Simulation summary

compound  space group  functional  formation energy [eV per atom]
Hf7Al6  #166  r2SCAN  -0.41
Cs2CaGeCl6  Fm-3m  r2SCAN+rVV10  -2.12